rev-vdW-DF2 predicts that an ordered monolayer of the amine C6H7N (R-NH2 → RNH2*, R = phenyl) on clean hexagonal La2O3(0001) (packing density 3.74 molecules/nm², 2 per supercell) (remark: this kind of calculation missed its lab check; such changes were mostly too negative) has a ΔWF upon coating (vacuum-level offset, band bending not included) of -0.52 eV.

rev-vdW-DF2 predicts that gaseous TlC4H9O, the monomer of Tl4(OtBu)4 (from the crystal, s.g. P-43n, 8 f.u./primitive cell) has a permanent dipole moment of 2.59 D.

CCSD(T)//ωB97X-D3(BJ) predicts that the gas-phase ion-pair formation e⁻ + 1,2,4,5-C6H2F4 → C6HF4⁺ (SMILES Fc1[c]c(F)c(F)cc1F) + H⁻ + e⁻ (parent molecule: 1,2,4,5-tetrafluorobenzene) (remark: not checked against measurements; a ground state's spin is unsure) has a thermochemical reaction threshold ΔE(0 K) of 13.88 eV.

optB88-vdW//rev-vdW-DF2 predicts that the surface step NH3* + I* → NH2* + HI* on the Mo/Si-terminated (110) surface of tetragonal MoSi2 (remark: the same calculation in rev-vdW-DF2 missed its lab check) has an activation barrier from reactants adsorbed at infinite separation of 1.74 eV.

r2SCAN gives Ga_Hf defect near the interface between amorphous HfO2 and the amorphous InGaZn4O7 beneath it (interface 2, depth 1.2 Å into a-HfO2, 6 oxygen neighbors) (remark: one site in one model; a metastable level in HSE06; not converged with the cell's size; the same calculation in HSE06 missed its lab check) an Et − Ev (0/-1), a-InGaZn4O7 of 0.28 eV.

rev-vdW-DF2//r2SCAN+rVV10 predicts that the reaction Sn-O-H* + SiH3(NiPr2) → Sn-O-SiH3* + HNiPr2 (next cycle's ligand exchange; following O-H* + SnCl4 → O-SnCl3* + HCl and then O-SnCl3* + H2O → O-SnCl2(OH)* + HCl and then O-SnCl2(OH)* + H2O → O-SnCl(OH)2* + HCl and then O-SnCl(OH)2* + H2O → O-Sn(OH)3* + HCl; the grafted Sn is bonded to one O and one OH of the surface) on α-cristobalite SiO2(101) with 4.9 single silanols per nm² (1.63 nm² cell) (remark: not checked against measurements; the starting surface has a lower form) has a reactant adsorption energy (negative if bound) of -0.75 eV and a reaction energy ΔE at the best site sampled, with reactants and products at infinite separation of -0.68 eV.

r2SCAN ΔSCF on HSE06 geometries predicts that a Si atom (bonded to 3 Si at 2.36 to 2.40 Å; 2.1 Å from the defect's centre; 3.4 Å into the Si from the interface) at a Si vacancy (charge 0; 2.1 Å into the Si from the interface) in a stack of SiO2 on Si(001) with 1.5% biaxial tension (remark: atoms' shifts narrowly missed their lab check; one small model of the interface; atoms move off their sites; the frozen core made Si's shifts 12% too large in test molecules) has a ΔBE (Si 2p, same atom, with defect minus without) of -0.45 eV.

PBEsol ΔSCF on r2SCAN geometries gives tellurium on a lattice site neighboring tin on a lattice site in diamond cubic silicon (Fd-3m) (charge 0, atom: Sn with 3 Si at 2.51 to 2.52 Å and 1 Te at 2.85 Å, part of the defect) (remark: such values missed their lab check, which had only other elements; one k-point can split like atoms by about 0.3 eV; less sure, as charge may have moved towards the hole) a Sn 3d core-level shift with respect to Sn_Si in the 0 charge state of 0.29 eV.

HSE06 ΔSCF on r2SCAN geometries gives a native carbon interstitial neighboring aluminum at the silicon position in 4H-silicon carbide (4H polytype, charge -1, on the Si site with 4 C at 1.88 to 1.89 Å and the C site with 4 Si at 1.88 to 1.90 Å, atom: Si with 5 C at 1.85 to 1.93 Å, 1.9 Å from the defect) (remark: such values missed their lab check; the frozen core may make Si's shifts 10 to 20% too large) a Si 2p core-level shift relative to the same site in the perfect crystal of -0.60 eV and a Si 2p binding energy minus its site-averaged value in the defect-free lattice of -0.58 eV.

ωB97M-V//r2SCAN+rVV10 predicts that the reaction Ga* + 3 F* + 3 Hhfac(g) → Ga vacancy + Ga(hfac)3(g) + 3 HF(g) at a top Ga atom (originally bonded to 6 F) on GaF3 (01-12) facet at its site of sixfold coordination (simulation cell with a 2.01 nm² cross-section parallel to the surface) (remark: r2SCAN+rVV10 missed its lab check on which materials etch) has an energy of the overall reaction per atom removed of 2.79 eV.

r2SCAN + transition-state theory with a kT/h prefactor gives a regular O atom near the interface of SiO2 on 4H-SiC(1-100) (2.0 Å into the amorphous SiO2 from interface 1, total charge +1, reaction: among the atoms of H in a bond of the channel, a step that breaks C-H and forms O-H) (remark: one path at one site in one model; a more direct path may be much lower; not checked against measurements) a base-10 logarithm of the zero-point-corrected forward rate in s⁻¹ at 125 °C of -7.1 and a base-10 logarithm of the zero-point-corrected forward rate in s⁻¹ at 400 °C of 1.3.

HSE06 predicts that a vacant hafnium site neighboring fluorine at the oxygen position in hafnon (hafnium orthosilicate) (charge 0, spin 1/2, about C1 symmetry, nucleus: O with 1 Si at 1.63 Å and 2 Hf at 2.11 to 2.28 Å, 2.82 Å from the atom with the most spin) (remark: this charge is never the stable one) has a ¹⁷O A-tensor eigenvalue of smallest magnitude of -0.14 MHz, a ¹⁷O A-tensor eigenvalue of intermediate magnitude of -0.24 MHz, a ¹⁷O HFC principal value Aii (greatest in magnitude) of -12.6 MHz and a core spin-polarisation contribution to A_iso(¹⁷O) of 3.14 MHz.